Crystal & Functional & Remark & low-frequency dielectric constant \\
\hline
amorphous Se0.64Sb0.21As0.15 & r2SCAN & a learned potential made the glass & 16.5 \\
amorphous Sn0.57In0.2Si0.14Zn0.09O1.81 & r2SCAN & a learned potential made the glass & 13.0 \\
amorphous Al0.61Zr0.39O1.7 & r2SCAN & a learned potential made the glass & 14.5 \\
amorphous Al54La46 oxynitride with 5% N & r2SCAN & a learned potential made the glass & 16.4 \\
amorphous hafnium aluminum zirconium oxynitride (Al/(Hf+Al+Zr) = 0.26, Zr/(Hf+Al+Zr) = 0.06, N/(N+O) = 0.29) & r2SCAN & a learned potential made the glass & 19.4 \\
amorphous Si0.81Na0.19O1.72 & r2SCAN & a learned potential made the glass & 4.76 \\
amorphous Si0.47B0.27Al0.26O1.73 & r2SCAN & a learned potential made the glass & 4.46 \\
amorphous Ta84La16 oxide & r2SCAN & a learned potential made the glass & 18.8 \\